{"compound": "CaCu7O12", "space_group": "Im-3", "system": "neutral interstitial C (C(i)), pure-element reservoirs, 40-atom supercell", "method": "r²SCAN", "formation enthalpy [eV]": -0.8}
{"compound": "ordered In0.5Al0.5Cl3", "system": "Cl-site Se (SeCl) in a sheet, sublattice concentration 1/24", "method": "TM", "remark": "doubtful", "electron affinity (EA) [eV]": 6.2}
{"compound": "BaMnPF", "space_group": "P4/nmm", "system": "neutral Mn vacancy (VMn), simulation box of 32 atoms", "method": "GGA-PBEsol", "mean outward NN displacement Δr around the defect [Å]": -0.017, "maximum change in position of a host atom [Å]": 0.102}
{"compound": "Al6C3N2", "space_group": "R-3m", "system": "N-site Te (TeN), sublattice concentration 1/8", "method": "LDA", "theoretical HOMO-LUMO energy gap ΔE_HL [eV]": 0.000}
{"compound": "In5As2Sb3", "space_group": "Cm", "system": "(010) surface, 4.5 Å film", "method": "LDA", "ionization energy [eV]": 5.1}
{"compound": "ErAu2In", "space_group": "Fm-3m", "method": "PBEsol+SOC", "density of states N(E) averaged over approximately E_F ± 0.2 eV [states/eV per atom]": 1.980, "maximum atom-resolved spin moment [μ_B]": 2.361, "maximum absolute site-resolved orbital moment m_orb [μ_B]": 3.386}
{"compound": "HgTe", "space_group": "P3221", "system": "Mg substituting for Hg, 8.33% Mg", "method": "HSEsol", "theoretical maximum gap around the Fermi energy [eV]": 0.838, "theoretical HOMO-LUMO energy gap ΔE_HL [eV]": 0.838, "experimental value": "undoped HgTe (zincblende, F-43m): band gap 0.0 eV (298 K, zero-gap, direct)"}
{"compound": "CsAuS", "space_group": "Cmcm", "method": "r²SCAN", "unit-cell edge length a [Å]": 7.042, "unit cell dimension b [Å]": 8.513, "unit-cell parameter c [Å]": 6.801, "ρ_calc [g cm⁻³]": 5.897, "mean nearest-neighbour distance [Å]": 2.733, "min. internuclear distance [Å]": 2.320}